Relaxed structures from a DFT study of these cases:
- N on O's site with added H near the interface of amorphous SiO2 on amorphous InGaZnO4
- N on O's site near the interface of amorphous SiO2 on amorphous InGaZnO4

They can include metastable forms and reference structures, such as a clean host or a free molecule. Learned potentials proposed many of the starting structures, and made any amorphous part.

A periodic cell (Ga20HIn20NO149Si35Zn20, charge +1, net moment 1 μB), relaxed in r2SCAN:
246
Lattice="11 0 0 0 11 0 0 0 26.3236" pbc="T T T"
O 4.747 10.319 0.049
Si 9.309 10.121 0.112
O 7.618 9.998 0.195
O 6.723 1.929 0.437
O 9.751 0.582 0.5
O 1.538 7.507 0.508
Zn 8.854 2.197 0.628
O 4.646 3.786 0.576
Zn 0.455 5.802 0.559
Ga 6.267 0.191 0.718
O 2.183 2.556 0.73
O 2.108 10.464 0.835
In 5.391 5.825 0.908
O 9.552 6.067 0.969
O 6.619 7.502 1.149
O 9.992 9.061 1.172
In 8.607 7.585 1.882
Ga 0.881 8.736 1.87
Zn 3.004 3.924 1.991
In 1.917 1.061 2.191
O 9.039 3.353 2.167
O 1.079 4.794 2.194
O 5.992 10.828 2.485
O 4.314 5.45 2.691
Zn 4.596 9.416 2.694
O 2.716 8.477 2.816
Ga 10.693 3.69 2.855
O 10.957 7.527 3.105
O 0.39 2.037 3.222
O 5.952 2.893 3.184
O 0.701 10.243 3.167
Zn 7.825 2.607 3.416
O 3.469 10.971 3.386
O 3.087 2.578 3.477
O 8.129 8.566 3.649
Ga 5.565 4.573 3.808
Zn 3.681 7.023 3.75
Zn 7.403 10.32 3.766
O 7.026 5.686 3.942
Zn 0.825 5.97 3.906
In 5.011 1.249 4.035
O 8.503 0.908 4.088
Ga 2.236 9.811 4.117
O 5.116 8.285 4.294
In 10.566 0.609 4.48
O 10.421 4.582 4.515
In 9.936 8.273 4.777
Zn 6.838 7.456 4.896
O 2.431 6.205 4.963
Ga 2.511 2.242 5.213
O 6.237 10.929 5.266
In 8.467 4.988 5.368
O 1.548 0.681 5.48
O 7.351 3.213 5.549
O 4.787 4.599 5.481
O 2.539 9.13 5.741
O 10.04 10.047 5.77
O 4.182 1.818 5.931
O 8.622 7.002 5.867
Zn 5.064 9.374 5.981
O 0.196 7.194 6.109
In 7.882 1.193 6.221
N 10.094 1.95 6.296
O 1.909 3.629 6.332
Ga 3.18 5.042 6.304
Zn 10.924 3.727 6.436
Ga 1.906 7.609 6.55
Ga 5.716 3.593 6.77
O 6.254 8.005 6.95
H 10.591 1.381 6.99
O 9.524 4.878 7.305
In 2.001 10.621 7.316
O 6.192 1.894 7.518
O 3.007 6.453 7.461
Ga 9.979 6.773 7.471
O 4.245 10.174 7.548
Ga 4.572 0.989 7.691
O 6.689 4.958 7.683
Zn 9.92 10.082 7.725
O 7.895 10.744 7.824
O 4.1 3.979 7.944
Ga 7.475 8.906 7.982
O 9.222 8.306 8.249
O 1.608 8.753 8.237
O 2.82 1.322 8.329
O 8.721 2.256 8.334
Zn 5.683 6.59 8.335
O 0.252 0.209 8.482
Ga 2.514 3.12 8.53
Ga 8.069 4.013 8.572
O 0.675 3.368 8.842
O 0.347 6.353 8.769
Ga 7.066 1.224 9.188
Zn 10.406 1.806 9.284
In 2.321 7.042 9.426
O 4.435 7.59 9.469
O 5.193 0.652 9.598
Ga 10.836 4.849 9.613
O 6.867 8.906 9.723
O 6.827 3.108 9.833
In 4.817 9.576 9.751
Zn 5.08 4.016 9.92
O 8.999 4.896 9.925
Zn 0.978 9.639 10
O 3.323 3.079 10.314
O 6.196 5.817 10.492
O 3.347 5.662 10.645
O 7.806 0.554 10.747
O 2.926 10.112 10.726
In 3.252 1.122 10.934
O 10.386 10.261 10.886
In 8.437 9.483 10.981
O 1.42 8.022 11.146
O 9.87 2.323 11.231
Ga 7.923 5.742 11.228
O 0.54 4.967 11.317
Ga 4.758 6.664 11.339
Zn 2.386 4.268 11.54
In 7.764 2.46 11.724
O 8.913 7.236 11.666
O 1.352 1.553 11.916
Ga 10.693 0.763 11.954
O 4.796 8.432 12.041
O 5.735 2.418 12.284
In 0.242 6.854 12.411
Zn 10.516 3.789 12.49
O 7.733 4.456 12.539
In 2.748 8.913 12.741
O 7.634 9.403 12.909
O 3.632 1.045 13.037
O 4.617 5.626 13.079
O 2.253 6.827 13.415
Si 5.142 1.464 13.499
O 2.472 4.134 13.471
Ga 5.792 9.113 13.531
O 9.943 10.958 13.463
O 5.955 0.059 13.615
O 10.262 5.432 13.617
Zn 8.536 7.784 13.584
O 10.434 8.303 13.719
O 1.381 10.106 13.759
Zn 7.916 0.1 13.873
O 8.251 2.014 13.93
In 6.048 4.129 13.854
Si 3.171 5.572 13.914
In 1.963 2.035 13.959
O 10.855 2.593 13.974
Si 10.866 9.791 14.188
O 6.63 7.637 14.391
O 4.109 9.166 14.505
O 5.155 2.468 14.738
Si 9.505 2.471 14.886
Si 9.79 5.38 15.164
O 8.668 6.563 15.384
O 9.141 3.937 15.477
O 6.407 5.179 15.523
O 3.463 5.614 15.499
Si 7.01 6.628 15.618
O 10.391 9.924 15.747
O 2.101 1.974 15.94
O 9.802 1.477 16.12
O 0.059 5.633 16.112
Si 4.081 9.654 16.072
O 5.402 10.571 16.245
O 7.913 10.773 16.39
O 2.762 10.477 16.485
Si 9.53 10.967 16.632
Si 3.607 5.079 17.027
O 6.674 7.308 17.039
Si 2.471 0.963 17.114
O 4.403 3.697 17.058
O 4.269 8.426 17.09
Si 6.53 0.162 17.215
O 6.319 1.754 17.396
O 2.101 4.919 17.629
Si 0.59 5.493 17.623
Si 4.963 2.488 17.942
Si 5.29 7.452 17.878
O 3.785 1.378 17.989
O 4.465 6.073 17.984
O 1.253 0.889 18.178
O 0.578 6.992 18.245
O 9.889 10.771 18.18
O 10.588 4.553 18.487
O 6.515 10.479 18.682
Si 10.912 0.709 19.033
O 10.084 2.079 19.265
O 5.775 8.042 19.316
O 5.346 3.054 19.421
O 2.608 8.101 19.566
Si 1.158 7.385 19.689
Si 10.343 3.584 19.759
Si 5.894 9.578 19.87
O 4.362 9.949 20.27
O 3.126 4.017 20.421
O 0.268 0.041 20.451
O 1.339 6.034 20.547
O 0.173 8.407 20.464
O 0.657 3.521 20.686
Si 4.705 3.841 20.662
O 9.115 4.12 20.699
Si 3.343 8.826 20.822
O 5.282 5.348 20.859
Si 1.779 4.585 21.079
O 6.732 9.773 21.231
Si 0.617 9.727 21.308
O 4.062 7.663 21.713
O 2.195 9.591 21.668
O 4.95 3.015 22.032
Si 5.028 6.41 22.052
Si 8.822 3.977 22.284
O 6.493 6.968 22.408
O 7.531 3.055 22.545
O 1.931 4.734 22.677
O 10.848 9.809 22.709
Si 6.764 10.373 22.754
O 6.08 0.837 22.853
O 8.912 8.051 22.87
Si 6.102 2.435 22.996
O 10.156 3.425 23.011
O 8.547 5.42 23.044
O 8.346 10.621 23.065
Si 7.855 6.898 23.228
O 4.383 5.588 23.325
Si 9.448 9.499 23.405
O 6.104 9.379 23.825
Si 2.929 5.085 23.88
O 5.769 2.873 24.529
Si 10.571 3.445 24.579
O 2.359 6.37 24.711
O 0.745 2.366 24.836
O 2.977 3.727 24.784
O 7.564 6.942 24.837
O 9.701 9.493 24.996
O 2.991 0.95 25.14
O 2.811 9.117 25.081
O 10.907 4.94 25.167
O 9.139 3.177 25.337
Si 2.257 2.404 25.432
In 8.705 5.28 25.614
In 6.176 8.477 25.627
Si 2.741 7.599 25.695
Si 3.144 10.501 25.9
Si 5.947 3.234 26.093
O 4.293 7.31 26.184
O 6.877 4.574 26.307

A periodic cell (Ga20HIn20NO149Si35Zn20, charge +2), relaxed in r2SCAN:
246
Lattice="11 0 0 0 11 0 0 0 26.3236" pbc="T T T"
Si 9.31 10.101 0.12
O 4.69 10.262 0.144
O 7.615 9.966 0.184
O 6.706 1.893 0.406
O 1.551 7.453 0.516
O 9.736 0.555 0.561
Zn 8.82 2.168 0.636
O 4.64 3.748 0.584
Zn 0.455 5.77 0.555
Ga 6.258 0.156 0.687
O 2.155 2.489 0.744
O 2.015 10.384 0.817
In 5.402 5.796 0.899
O 9.55 5.994 0.999
O 6.625 7.479 1.165
O 10.001 9.025 1.159
Ga 0.913 8.749 1.84
In 8.629 7.554 1.87
Zn 3.023 3.865 1.959
In 1.839 0.998 2.188
O 9.057 3.244 2.23
O 1.088 4.738 2.195
O 6.033 10.827 2.47
Zn 4.602 9.394 2.617
O 4.331 5.415 2.681
O 2.722 8.462 2.808
Ga 10.704 3.648 2.881
O 10.996 7.508 3.081
O 6.035 2.862 3.208
O 0.713 10.253 3.18
O 3.474 10.944 3.295
O 0.449 2.041 3.361
Zn 7.888 2.51 3.521
O 3.157 2.561 3.472
Zn 3.701 7.006 3.705
O 8.181 8.544 3.654
Zn 7.401 10.269 3.733
Ga 5.588 4.543 3.777
Zn 0.874 5.951 3.835
In 4.987 1.232 3.94
O 7.056 5.647 3.945
Ga 2.256 9.812 4.117
O 5.147 8.25 4.229
O 8.54 0.801 4.268
O 10.405 4.594 4.519
In 10.651 0.62 4.676
In 9.989 8.203 4.77
O 2.456 6.184 4.943
Zn 6.852 7.442 4.857
Ga 2.595 2.239 5.205
O 6.119 10.844 5.203
O 1.745 0.616 5.447
In 8.428 4.987 5.407
O 4.842 4.603 5.464
O 7.394 3.107 5.629
O 2.664 9.051 5.709
O 10.481 9.882 5.801
O 4.306 1.891 5.938
O 8.622 7.015 5.884
Zn 4.979 9.283 5.957
O 0.225 7.059 6.122
In 7.614 0.99 6.237
H 9.312 2.511 6.21
N 10.219 2.055 6.337
O 1.986 3.626 6.321
Zn 0.052 3.888 6.348
Ga 3.247 5.042 6.276
Ga 1.937 7.545 6.496
Ga 5.697 3.515 6.746
O 6.208 7.946 6.931
O 9.511 4.838 7.3
In 2.039 10.527 7.263
O 3.11 6.455 7.438
Ga 10.022 6.701 7.514
O 6.177 1.817 7.636
O 6.659 4.924 7.649
O 4.264 10.16 7.575
O 8.075 10.532 7.607
Ga 4.525 0.977 7.706
Zn 9.987 9.902 7.671
O 4.114 3.96 7.942
Ga 7.495 8.789 7.938
O 1.593 8.679 8.202
O 2.777 1.308 8.27
Zn 10.455 1.764 8.311
Zn 5.555 6.578 8.261
O 9.229 8.177 8.328
O 0.315 0.074 8.438
O 8.612 2.265 8.43
Ga 2.502 3.11 8.499
Ga 8.035 4.059 8.588
O 0.661 3.317 8.806
O 0.395 6.208 8.77
Ga 6.896 1.389 9.402
In 2.3 6.997 9.407
O 4.388 7.617 9.489
O 5.099 0.685 9.694
Ga 10.811 4.736 9.671
O 6.856 9.005 9.665
In 4.792 9.591 9.775
O 6.751 3.223 9.91
Zn 4.976 4.151 9.895
O 8.969 4.956 9.923
Zn 0.953 9.636 9.959
O 3.266 3.077 10.285
O 6.19 5.919 10.458
O 3.401 5.618 10.604
O 2.858 10.122 10.711
O 7.758 0.646 10.849
O 10.346 10.328 10.779
In 3.159 1.134 10.922
In 8.422 9.511 10.931
O 1.381 8.039 11.102
Ga 7.896 5.836 11.21
O 0.544 4.996 11.342
Ga 4.744 6.722 11.329
O 9.807 2.535 11.375
Zn 2.377 4.267 11.536
O 8.898 7.32 11.655
Ga 10.599 0.903 11.764
In 7.794 2.646 11.816
O 1.295 1.61 11.909
O 4.768 8.499 12.034
O 5.752 2.505 12.336
In 0.189 6.902 12.383
Zn 10.586 3.847 12.614
O 7.645 4.631 12.585
In 2.704 8.957 12.738
O 7.594 9.462 12.865
O 3.62 1.095 13.007
O 4.563 5.703 13.072
O 9.914 0.048 13.317
O 2.201 6.875 13.393
Si 5.115 1.513 13.497
O 2.437 4.167 13.463
Ga 5.749 9.178 13.542
O 5.943 0.121 13.638
O 10.233 5.512 13.641
Zn 8.514 7.863 13.589
O 10.404 8.406 13.649
Zn 7.921 0.194 13.72
O 1.357 10.204 13.729
In 5.982 4.247 13.874
Si 3.112 5.615 13.906
In 1.9 2.008 13.953
O 8.218 2.082 13.989
O 10.852 2.664 14.115
Si 10.821 9.906 14.103
O 6.623 7.715 14.379
O 4.07 9.217 14.503
O 5.104 2.549 14.719
Si 9.464 2.543 14.963
Si 9.758 5.452 15.19
O 8.647 6.654 15.39
O 9.073 4.025 15.496
O 6.368 5.276 15.542
O 3.428 5.642 15.486
Si 6.991 6.719 15.632
O 10.32 10.046 15.646
O 2.175 2.017 15.919
O 0.027 5.675 16.137
Si 4.04 9.683 16.085
O 9.71 1.549 16.201
O 5.369 10.585 16.26
O 2.725 10.511 16.495
O 7.877 10.766 16.459
Si 9.482 0.008 16.642
O 4.399 3.724 17.038
Si 3.585 5.1 17.016
O 6.634 7.405 17.038
Si 2.469 1.006 17.119
O 4.203 8.442 17.089
Si 6.491 0.175 17.246
O 6.296 1.777 17.378
O 2.085 4.925 17.617
Si 0.57 5.492 17.643
Si 4.956 2.523 17.942
Si 5.243 7.49 17.883
O 3.777 1.412 18.002
O 4.451 6.093 17.967
O 1.229 0.987 18.147
O 9.929 10.747 18.157
O 0.556 6.977 18.29
O 10.583 4.518 18.484
O 6.434 10.525 18.725
Si 10.915 0.713 19.023
O 10.046 2.052 19.289
O 5.721 8.068 19.324
O 5.347 3.097 19.409
O 2.586 8.062 19.628
Si 1.125 7.364 19.74
Si 10.333 3.56 19.766
Si 5.838 9.595 19.905
O 4.308 9.944 20.325
O 0.329 0.028 20.413
O 3.119 4.05 20.402
O 0.139 8.399 20.496
O 1.279 6.011 20.603
O 0.658 3.481 20.679
Si 4.695 3.862 20.659
O 9.116 4.115 20.707
O 5.284 5.361 20.878
Si 3.313 8.8 20.882
Si 1.763 4.559 21.09
Si 0.6 9.727 21.317
O 6.689 9.76 21.262
O 2.16 9.551 21.731
O 4.052 7.649 21.771
O 4.928 3.011 22.015
Si 5.021 6.396 22.091
Si 8.813 3.959 22.287
O 7.51 3.049 22.539
O 6.48 6.96 22.464
O 1.933 4.663 22.689
O 10.791 9.87 22.687
Si 6.711 10.367 22.783
O 6.037 0.835 22.86
O 8.904 8.051 22.887
Si 6.077 2.433 22.983
O 10.137 3.388 23.019
O 8.552 5.404 23.056
O 8.288 10.611 23.111
Si 7.865 6.883 23.245
O 4.379 5.541 23.347
Si 9.421 9.511 23.411
Si 2.927 5.02 23.892
O 6.034 9.394 23.866
O 5.744 2.88 24.515
Si 10.558 3.398 24.585
O 2.353 6.301 24.727
O 0.725 2.312 24.843
O 2.965 3.663 24.804
O 7.59 6.926 24.86
O 9.717 9.509 24.996
O 2.809 9.056 25.081
O 2.97 0.885 25.166
O 10.9 4.893 25.175
Si 2.236 2.342 25.44
O 9.127 3.138 25.35
In 8.709 5.244 25.617
In 6.183 8.432 25.627
Si 2.744 7.538 25.695
Si 3.105 10.433 25.917
Si 5.934 3.207 26.08
O 4.302 7.264 26.176
O 6.873 4.54 26.31

A periodic cell (Ga20HIn20NO149Si35Zn20, charge +2), relaxed in r2SCAN:
246
Lattice="11 0 0 0 11 0 0 0 26.3236" pbc="T T T"
Si 9.284 10.112 0.111
O 4.694 10.289 0.088
O 7.592 9.988 0.177
O 6.705 1.92 0.418
Zn 0.43 5.774 0.549
O 1.5 7.478 0.469
O 9.723 0.557 0.567
Zn 8.834 2.179 0.573
O 4.627 3.77 0.565
Ga 6.238 0.183 0.685
O 2.155 2.541 0.718
O 2.033 10.426 0.812
In 5.362 5.815 0.887
O 9.525 6.054 0.966
O 6.566 7.513 1.151
O 9.959 9.031 1.158
Ga 0.827 8.709 1.801
In 8.558 7.563 1.87
Zn 2.995 3.898 1.97
O 9.029 3.347 2.11
In 1.882 1.037 2.161
O 1.058 4.779 2.201
O 5.971 10.861 2.465
Zn 4.61 9.405 2.612
O 4.293 5.425 2.674
O 2.735 8.411 2.722
Ga 10.665 3.677 2.833
O 10.946 7.529 3.106
O 0.364 2.022 3.22
O 5.928 2.888 3.189
O 0.69 10.197 3.166
Zn 7.793 2.615 3.326
O 3.419 10.935 3.349
O 3.06 2.538 3.454
O 8.118 8.615 3.614
Zn 3.695 6.994 3.721
Zn 7.39 10.367 3.715
Ga 5.559 4.577 3.802
O 7.002 5.726 3.89
Zn 0.805 5.96 3.892
In 4.913 1.264 4.005
Ga 2.259 9.675 4.01
O 8.51 0.973 4.101
O 5.082 8.314 4.271
In 10.554 0.546 4.414
O 10.352 4.56 4.496
In 9.917 8.314 4.761
Zn 6.822 7.511 4.853
O 2.394 6.289 4.959
Ga 2.402 2.27 5.188
O 6.189 10.951 5.216
In 8.418 5.027 5.329
O 4.753 4.63 5.451
O 1.304 0.848 5.623
O 7.265 3.279 5.582
O 2.476 9.219 5.718
O 8.595 7.044 5.829
O 9.884 10.117 5.77
O 4.042 1.728 5.921
Zn 5.012 9.405 5.96
In 7.717 1.185 6.147
O 1.759 3.737 6.117
O 0.183 7.288 6.12
Ga 3.112 5.043 6.273
Zn 10.847 3.745 6.4
Ga 1.923 7.653 6.523
N 9.667 2.139 6.838
Ga 5.673 3.651 6.791
O 6.224 8.063 6.919
H 10.36 1.421 7.071
O 9.473 4.96 7.281
In 1.971 10.685 7.313
O 3.104 6.534 7.413
O 6.141 1.927 7.533
Ga 9.968 6.827 7.459
O 4.21 10.185 7.553
Ga 4.529 0.999 7.679
O 6.626 4.992 7.73
Zn 9.872 10.143 7.737
O 3.96 4.015 7.764
O 7.819 10.816 7.87
Ga 7.434 8.915 8.009
Zn 5.45 6.571 8.098
O 9.083 2.414 8.19
O 9.196 8.357 8.231
O 1.632 8.787 8.236
O 0.239 0.221 8.501
O 2.823 1.351 8.454
Ga 8.098 4.101 8.528
Ga 2.63 3.182 8.684
O 0.363 6.375 8.731
O 0.796 3.426 8.921
Ga 6.995 1.071 9.236
Zn 10.642 1.832 9.416
In 2.332 7.071 9.406
O 4.496 7.521 9.482
O 5.179 0.611 9.623
Ga 10.869 4.898 9.629
O 7.087 2.958 9.767
O 6.877 8.922 9.757
In 4.821 9.52 9.8
O 9.024 4.932 9.913
Zn 0.972 9.607 10.003
O 3.498 3.111 10.403
Zn 5.396 3.724 10.514
O 6.186 5.585 10.713
O 3.226 5.752 10.73
O 2.948 10.07 10.744
O 7.843 0.482 10.766
In 3.23 1.092 10.889
O 10.406 10.228 10.915
In 8.462 9.425 11.046
O 9.946 2.283 11.24
O 1.419 8.023 11.159
O 0.525 4.962 11.348
Ga 7.965 5.701 11.281
Ga 4.757 6.604 11.334
Zn 2.388 4.275 11.563
O 8.881 7.234 11.699
In 7.893 2.342 11.766
O 1.378 1.538 11.879
Ga 10.742 0.708 11.997
O 4.834 8.393 12.027
O 5.792 2.466 12.153
Zn 10.472 3.817 12.521
In 0.324 6.84 12.467
O 7.89 4.359 12.565
In 2.78 8.895 12.74
O 3.666 1.134 12.98
O 7.672 9.392 12.992
O 4.646 5.571 13.102
Si 5.189 1.506 13.401
O 5.978 0.093 13.495
O 2.464 4.138 13.493
O 2.304 6.827 13.45
Ga 5.824 9.092 13.519
O 9.962 10.941 13.496
O 10.279 5.457 13.646
Zn 8.576 7.762 13.637
O 10.474 8.294 13.737
O 1.408 10.114 13.742
In 1.987 2.046 13.949
In 6.178 4.181 13.89
Si 3.206 5.552 13.941
Zn 7.91 0.063 14.015
O 8.28 1.977 13.96
O 10.874 2.58 13.956
Si 10.904 9.782 14.208
O 6.642 7.602 14.411
O 4.15 9.179 14.479
O 5.27 2.499 14.642
Si 9.543 2.458 14.899
Si 9.824 5.381 15.196
O 8.706 6.568 15.426
O 9.174 3.929 15.476
O 3.495 5.607 15.521
O 6.462 5.177 15.591
Si 7.046 6.638 15.664
O 10.441 9.912 15.769
O 2.146 1.967 15.926
O 9.855 1.47 16.131
O 0.107 5.621 16.119
Si 4.122 9.653 16.055
O 5.453 10.567 16.196
O 7.951 10.781 16.357
O 2.803 10.473 16.466
Si 9.574 10.961 16.642
O 4.431 3.683 17.047
Si 3.636 5.069 17.046
Si 2.498 0.953 17.106
O 6.712 7.329 17.075
O 4.31 8.427 17.073
Si 6.556 0.155 17.201
O 6.34 1.745 17.384
O 2.133 4.908 17.649
Si 0.625 5.492 17.637
Si 4.987 2.479 17.945
Si 5.311 7.455 17.892
O 3.81 1.366 17.986
O 4.498 6.069 17.991
O 1.265 0.873 18.151
O 0.609 6.995 18.244
O 9.898 10.765 18.194
O 10.603 4.557 18.48
O 6.529 10.46 18.659
Si 10.935 0.71 19.032
O 10.102 2.079 19.247
O 5.776 8.043 19.334
O 5.369 3.053 19.417
O 2.628 8.108 19.571
Si 10.352 3.584 19.748
Si 1.178 7.391 19.692
Si 5.905 9.584 19.871
O 4.376 9.959 20.276
O 0.3 0.051 20.448
O 3.137 4.019 20.387
O 1.354 6.037 20.548
O 0.19 8.415 20.462
O 0.667 3.518 20.672
Si 4.712 3.844 20.651
O 9.119 4.12 20.681
Si 3.357 8.833 20.83
O 5.288 5.35 20.859
Si 1.793 4.579 21.059
O 6.749 9.785 21.227
Si 0.633 9.734 21.309
O 4.07 7.667 21.723
O 2.208 9.594 21.678
O 4.939 3.017 22.022
Si 5.032 6.41 22.054
Si 8.82 3.982 22.264
O 6.494 6.974 22.414
O 7.524 3.068 22.526
O 1.948 4.703 22.657
O 10.848 9.82 22.701
O 6.079 0.846 22.844
Si 6.763 10.383 22.751
O 8.914 8.059 22.881
Si 6.098 2.442 22.979
O 10.155 3.423 22.987
O 8.553 5.423 23.038
O 8.341 10.628 23.074
Si 7.86 6.9 23.226
O 4.389 5.58 23.327
Si 9.451 9.511 23.401
O 6.084 9.399 23.824
Si 2.934 5.061 23.864
O 5.762 2.881 24.513
Si 10.557 3.429 24.555
O 2.34 6.34 24.688
O 0.725 2.347 24.824
O 2.967 3.703 24.775
O 7.561 6.938 24.838
O 9.71 9.521 24.994
O 2.967 0.925 25.146
O 2.784 9.093 25.064
O 10.886 4.917 25.167
O 9.114 3.158 25.295
Si 2.238 2.386 25.417
In 8.691 5.262 25.6
In 6.153 8.457 25.599
Si 2.715 7.571 25.666
Si 3.099 10.471 25.894
Si 5.931 3.23 26.076
O 4.267 7.291 26.159
O 6.861 4.568 26.308

A periodic cell (Ga20HIn20NO149Si35Zn20, charge +3, net moment 1 μB), relaxed in r2SCAN:
246
Lattice="11 0 0 0 11 0 0 0 26.3236" pbc="T T T"
O 6.825 4.594 0.022
O 7.481 9.981 0.123
Si 9.153 10.096 0.137
O 6.666 1.939 0.482
O 4.586 3.786 0.542
O 1.412 7.553 0.543
Zn 8.828 2.194 0.624
Zn 0.348 5.756 0.573
Ga 6.195 0.201 0.732
O 9.577 0.501 0.718
O 2.131 2.638 0.689
In 5.272 5.837 0.819
O 9.42 6.068 0.917
O 2.193 10.581 0.86
O 9.732 8.957 1.191
O 6.342 7.645 1.307
Ga 0.491 8.623 1.802
Zn 2.977 3.994 1.937
In 8.379 7.412 1.954
In 2.039 1.15 2.162
O 9.059 3.324 2.191
O 1.028 4.77 2.183
Zn 5.159 8.826 2.526
O 5.937 10.685 2.49
O 4.382 5.393 2.68
O 3.24 8.355 2.676
Ga 10.721 3.593 2.872
O 10.894 7.367 3.096
O 0.762 9.959 3.119
O 0.393 1.905 3.178
O 5.949 2.759 3.216
Zn 7.831 2.541 3.39
O 3.043 2.74 3.454
O 3.228 0.181 3.65
O 8.122 8.492 3.69
Ga 5.62 4.479 3.769
Zn 3.82 6.9 3.838
Ga 2.477 9.544 3.816
Zn 7.431 10.256 3.762
O 7.113 5.588 3.893
Zn 0.856 5.874 3.926
In 5.046 1.08 4.046
O 8.514 0.847 4.062
In 10.55 0.387 4.239
O 5.262 8.127 4.46
O 10.507 4.446 4.563
In 9.959 8.187 4.78
O 2.463 6.166 4.961
Zn 6.918 7.314 5.042
Ga 2.601 2.297 5.158
In 8.555 4.882 5.342
O 6.298 10.849 5.294
O 4.846 4.571 5.46
O 7.384 3.154 5.558
O 2.401 9.148 5.604
O 1.353 0.925 5.697
O 10.028 10.02 5.69
O 4.2 1.757 5.91
O 8.671 6.895 5.873
Zn 5.179 9.29 6.046
O 0.226 7.115 6.09
In 7.87 1.112 6.231
H 0.718 1.349 6.313
N 9.964 1.998 6.3
Ga 3.261 5.037 6.329
O 1.974 3.616 6.374
Ga 1.941 7.587 6.481
Zn 10.993 3.702 6.58
Ga 5.776 3.574 6.759
O 6.35 7.97 7.079
O 9.539 4.83 7.335
In 2.099 10.517 7.296
O 3.089 6.491 7.426
O 6.205 1.872 7.533
Ga 10.025 6.723 7.475
O 4.269 10.135 7.518
Ga 4.599 0.954 7.688
O 6.701 4.924 7.723
Zn 9.966 10.08 7.655
O 4.126 3.961 7.919
O 7.952 10.729 7.873
Ga 7.559 8.9 8.084
O 9.309 8.29 8.216
O 1.622 8.697 8.202
O 2.843 1.274 8.314
O 0.317 0.186 8.379
O 8.677 2.252 8.428
Zn 5.772 6.603 8.427
Ga 2.525 3.082 8.46
Ga 8.064 4.012 8.629
O 0.412 6.283 8.742
O 0.667 3.332 8.771
Ga 7.069 1.253 9.241
Zn 10.419 1.746 9.151
In 2.366 7.008 9.394
O 4.446 7.62 9.504
O 5.204 0.634 9.605
Ga 10.86 4.806 9.613
Zn 5.016 4.081 9.847
O 6.928 8.927 9.814
In 4.869 9.578 9.843
O 6.76 3.132 9.915
O 9.025 4.917 9.943
Zn 0.961 9.589 9.958
O 3.284 3.051 10.265
O 6.276 5.932 10.474
O 3.476 5.59 10.572
O 2.915 10.094 10.725
O 10.385 10.324 10.8
O 7.751 0.603 10.852
In 3.157 1.105 10.858
O 1.442 8.001 11.107
In 8.455 9.55 11.084
O 9.892 2.373 11.202
Ga 7.982 5.83 11.215
O 0.594 4.972 11.296
Ga 4.794 6.7 11.323
Zn 2.435 4.269 11.518
In 7.828 2.529 11.748
O 8.977 7.301 11.693
Ga 10.675 0.799 11.908
O 1.337 1.572 11.909
O 4.813 8.466 12.051
In 0.242 6.874 12.385
O 5.762 2.558 12.467
Zn 10.584 3.808 12.482
O 7.766 4.536 12.523
In 2.739 8.929 12.74
O 3.631 1.08 12.984
O 7.641 9.412 13.009
O 4.624 5.669 13.062
O 2.502 4.133 13.448
O 2.263 6.835 13.383
O 9.939 10.971 13.409
Si 5.114 1.421 13.486
O 5.954 0.075 13.613
O 10.283 5.455 13.6
Zn 8.578 7.804 13.639
Ga 5.791 9.09 13.574
O 10.484 8.337 13.719
In 6.12 4.313 13.816
O 1.395 10.173 13.754
In 1.922 2.018 13.94
O 8.246 2.044 13.924
Si 3.17 5.582 13.901
Zn 7.926 0.119 13.964
O 10.852 2.619 13.976
Si 10.878 9.837 14.177
O 6.603 7.598 14.408
O 4.093 9.195 14.505
O 5.176 2.552 14.671
Si 9.496 2.515 14.882
Si 9.816 5.41 15.151
O 8.685 6.594 15.37
O 9.13 3.982 15.452
O 3.48 5.615 15.48
O 6.441 5.171 15.575
Si 7.031 6.638 15.657
O 10.369 9.984 15.723
O 2.217 1.955 15.899
O 9.788 1.525 16.113
O 0.08 5.646 16.096
Si 4.061 9.666 16.084
O 5.359 10.634 16.209
O 7.885 10.831 16.331
O 2.737 10.457 16.539
Si 9.508 0.016 16.623
O 4.391 3.686 17.022
Si 3.601 5.084 17.016
Si 2.455 0.964 17.134
O 6.704 7.307 17.076
O 4.312 8.432 17.071
Si 6.501 0.191 17.193
O 6.274 1.781 17.387
O 2.098 4.931 17.614
Si 0.592 5.531 17.621
Si 5.3 7.453 17.893
O 3.751 1.393 18.03
Si 4.926 2.507 17.977
O 4.473 6.071 17.965
O 1.183 0.958 18.13
O 0.597 7.044 18.2
O 9.832 10.833 18.174
O 10.565 4.618 18.486
O 6.501 10.471 18.63
Si 10.858 0.779 19.029
O 10.033 2.152 19.265
O 5.757 8.056 19.329
O 5.302 3.104 19.435
O 2.6 8.176 19.541
Si 1.156 7.447 19.653
Si 10.288 3.66 19.765
Si 5.888 9.603 19.853
O 4.366 10 20.262
O 0.219 0.097 20.436
O 3.059 4.007 20.429
O 0.156 8.457 20.427
O 1.344 6.085 20.491
O 0.588 3.59 20.705
Si 4.638 3.878 20.681
O 9.065 4.222 20.709
Si 3.315 8.902 20.81
O 5.176 5.399 20.867
Si 1.731 4.64 21.069
O 6.764 9.83 21.182
Si 0.576 9.777 21.287
O 2.159 9.671 21.639
O 4.015 7.738 21.715
O 4.896 3.068 22.056
Si 4.956 6.472 22.055
Si 8.763 4.044 22.289
O 6.445 6.988 22.389
O 7.48 3.111 22.523
O 1.865 4.837 22.663
O 10.797 9.818 22.688
Si 6.737 10.414 22.71
O 6.052 0.876 22.812
Si 6.066 2.468 22.985
O 10.094 3.481 23.01
O 8.854 8.075 22.981
O 8.462 5.457 23.146
O 8.304 10.653 23.094
Si 7.751 6.954 23.287
O 4.306 5.691 23.355
Si 9.415 9.542 23.433
O 6.034 9.387 23.718
Si 2.847 5.172 23.88
O 5.768 2.884 24.535
Si 10.516 3.445 24.571
O 2.237 6.424 24.746
O 0.699 2.379 24.81
O 2.912 3.8 24.758
O 7.387 6.983 24.894
O 9.7 9.596 25.028
O 2.97 1.021 25.095
O 2.711 9.178 25.101
O 10.83 4.937 25.181
O 9.087 3.144 25.331
Si 2.218 2.46 25.393
In 8.625 5.266 25.536
In 5.999 8.559 25.548
Si 2.622 7.666 25.713
Si 3.123 10.578 25.868
Si 5.91 3.236 26.098
O 4.194 7.349 26.147
O 4.747 10.369 26.235
